First-principles data

wolframite-type ScTaO4 in P2/c by HSE => high-frequency dielectric constant 4.32, lowest Γ-point optical vibrational wavenumber 118 cm^-1, ω_max(Γ) with LO–TO splitting 846 cm^-1
BaTe2 in I4/mcm by HSE => computed band-gap energy 1.12 eV
MgCdSeS in Pna21 by r²SCAN => bulk modulus B 55 GPa
MgPt3Ga3 in R3m, no. 160 by r²SCAN => magnetic moment 0.00 μ_B/atom